In$_{3}$AuSb$_{2}$Te$_{2}$ (P-4m2), lattice parameters set to AgIn$_{3}$Sb$_{2}$Te$_{2}$ values by r2SCAN0 (remark: doubtful: the run may have ended in a false, metastable or unconverged electronic or spin state) => theoretical band gap 0.48 eV
Ca3PBr3 (Pm-3m), -0.5% uniaxial strain along [001] by PET-OMat-S (machine-learned potential) => volume 29.2 Å³ per atom
beryllium telluride (P4$_{2}$/mnm), ε_[110] = -1%, uniaxial by r2SCAN => lattice constant a 6.863 Å, lattice constant c 4.020 Å, density 4.793 g/cm³, mean distance to the nearest neighbour 2.427 Å, shortest distance from Be to its first shell of neighbours 2.425 Å, longest distance from Be to its first shell of neighbours 2.475 Å [observed: unstrained BeTe (zincblende, F-43m): density 5.09 g/cm³ (calculated density)]
GaPSSe$_{3}$ (P1), biaxially strained by +1% in the (001) plane by GLLB-SC => theoretical band gap 3.03 eV
RbCsHCl (R3m) by LDA => volume 31.2 Å³ per atom
Hg$_{2}$Ge$_{2}$N$_{3}$As (C2) by PBEsol => formation energy 0.30 eV per atom
KBr$_{2}$ (C2/m) by B1WC => theoretical band gap 3.43 eV
tantalum digermanide (I4/mmm) by mBEEF => formation energy -0.21 eV per atom